First-principles data

triclinic InGa3Al2P3Sb2As (P1) was studied in PBEsol, where its alloy formation enthalpy from the R3 parent compounds In4Al2P3Sb2As and Ga4Al2P3Sb2As equals 13.01 meV per atom.